At the r²SCAN+rVV10 level, interfacial F in the Mo(110)/two-layer graphene coincidence supercell (energetically most stable site, solute density 1 per 1.12 nm², commensurate at 16:22 surface cells, rotated through 6.2°, graphene lattice strained by -0.1% and -2.6%) (remark: an idealized interface, with no sites tried inside the graphene) shows a solute-to-nearest-Mo distance for the F solute of 2.05 Å, a solute-to-nearest-C distance for the F solute of 2.24 Å, a Bader charge of the fluorine solute of -0.76 e and a fluorine solute atomic volume from Voronoi analysis of 11.7 Å3.